When NdU2Ni9 (R-3m) is calculated with r²SCAN (remark: 4f moments left out), the site magnetic moment (max.) is 1.75 μB, the μ_0M is 0.00 T, the magnitude of the spin polarisation P at the Fermi energy is 0.00 % and the min(E_non-FM) − E_FM is -5 meV per magnetic atom.

We ran r²SCAN on A15 SnZr₃ (Pm-3n) and found that its site magnetic moment (max.) is 0.17 μB, its μ_0M is 0.13 T, its magnitude of the spin polarisation P at the Fermi energy is 17 % and its min(E_non-FM) − E_FM is 7 meV per magnetic atom.

We ran r²SCAN on Sn₄Mn₆HoGe₂ (P6/mmm) (remark: 4f moments left out) and found that its site magnetic moment (max.) is 3.46 μB, its μ_0M is 0.00 T, its magnitude of the spin polarisation P at the Fermi energy is 0.00 % and its min(E_non-FM) − E_FM is -21 meV per magnetic atom.

When Ga₃Zn₄Co₈Ge (C2/m) is calculated with r²SCAN, the site magnetic moment (max.) is 1.13 μB, the μ_0M is 0.00 T and the magnitude of the spin polarisation P at the Fermi energy is 0.00 %.

When VMn₂O₅ (C2/c) is calculated with r²SCAN+U, the site magnetic moment (max.) is 4.11 μB, the μ_0M is 0.00 T and the min(E_non-FM) − E_FM is -12 meV per magnetic atom.

We ran HSEsol on Ti₇VO₄₀S₈ (P1) (remark: the magnetic order is undecided) and found that its site magnetic moment (max.) is 0.69 μB and its μ_0M is 0.02 T.

We ran r²SCAN on W₂La₅O₁₂ (C2/m) (remark: the magnetic order is undecided) and found that its site magnetic moment (max.) is 0.16 μB, its μ_0M is 0.00 T and its min(E_non-FM) − E_FM is 0.0 meV per magnetic atom.

We ran r²SCAN on MnCa₂₆F₅₄ (Fm-3m) (remark: the magnetic order is undecided) and found that its site magnetic moment (max.) is 4.43 μB and its μ_0M is 0.05 T.